Compound; Space group; Functional; Result
bismuth hafnium titanium oxide (Bi2Hf31Ti11O88); P1, triclinic; r2SCAN; formation energy from the elements -3.5 eV atom⁻¹
rubidium lead bismuth selenide (RbPb2BiSe4); R-3m, rhombohedral; r²SCAN+rVV10; formation energy from the elements -0.8 eV atom⁻¹
Mg3HgTe4; I-42m; r²SCAN+rVV10; "crystal density 4.83 g/cm^3; formation energy ΔE_cp relative to the most competing phases 10 meV per atom; cohesion energy 2.83 eV atom⁻¹"
indium molybdenum oxide (InMo2O4); P-1, triclinic; r2SCAN; formation energy from the elements -1.7 eV atom⁻¹